DFT results

optB88-vdW//rev-vdW-DF2 predicts that the elementary step Ir(hfac)(CO)₂* → Ir(hfac)(CO)* + CO* on Si-precovered Ir(111) (7.4 Si/nm²) (1.61 nm² cell, hfac: hexafluoroacetylacetonate) (remark: the same calculation in rev-vdW-DF2 missed its lab check on clean surfaces' barriers; the barrier may be too high, as the path starts above the reactants' lowest state; it binds differently on the clean surface) has a transition-state energy relative to that on the clean surface, both referenced to the gas phase of 0.89 eV.